| formula | space group | functional | remark | magnetization M [μB per atom] |
|---|---|---|---|---|
| TaAl₂ZnS₆ | Cm | r²SCAN+rVV10 | - | 0.01 |
| copper(II) stannate | P6₃/mmc | r²SCAN+U | the magnetic order is undecided | 0.21 |
| SnLa₂BaTe₂ | P-3m1 | r2SCAN | - | 0.00 |
| CaSiO3 | Imma | r2SCAN | - | 0.00 |
| Al₄As₂Se₃ | C2 | r²SCAN+rVV10 | - | 0.00 |
| Mn5FeAl3B6 | Amm2 | r2SCAN | - | 0.00 |
| Ru₇SnO₁₆ | Cmmm | r2SCAN | - | 0.09 |
| Mn2CoZn | P1 | r2SCAN | the magnetic order is undecided | 0.57 |
| Ti₂O₇S | Cccm | r2SCAN | - | 0.00 |
| IrZrPtS₅ | R-3m | r²SCAN+rVV10 | - | 0.00 |
| OsZrPa | I4mm | r2SCAN | - | 0.00 |
| Rh₂Li₁₀H₇ | P-3m1 | r2SCAN | the magnetic order is undecided | 0.00 |
| B6As | Cmcm | r²SCAN+rVV10 | - | 0.00 |
| Ca₂GaC₂N₅ | Pm | r2SCAN | - | 0.00 |
| ZrNi₂ZnO₅ | P2₁/c | r²SCAN+U | - | 0.00 |
| ZrVZn | P-4m2 | r2SCAN | - | 0.00 |